* Sr2Cr2O7 (space group C2/m): r²SCAN+U shifted to the HSE06 gap static index of refraction (electronic only) 2.20, electronic dielectric constant 4.82, RI at 589 nm 2.92, long-wavelength birefringence 0.729, double refraction for 589 nm light 2.087, direct absorption edge (α = 1 μm⁻¹) 2.26 eV